Computed values

## an isolated pair of neutral Ge and La atoms, lowest electronic state found, the interaction energy over the bare nuclei's repulsion
scalar-relativistic r2SCAN results
remark: not checked against measurements
screening function (0.7 Å apart): 0.0224
screening function (0.8 Å apart): 0.0154
screening function (0.9 Å apart): 0.0107

## an isolated pair of neutral Fe and Bi atoms, lowest electronic state found, the interaction energy over the bare nuclei's repulsion
scalar-relativistic r2SCAN results
remark: not checked against measurements
screening function (0.8 Å apart): 0.0126
screening function (0.9 Å apart): 0.00883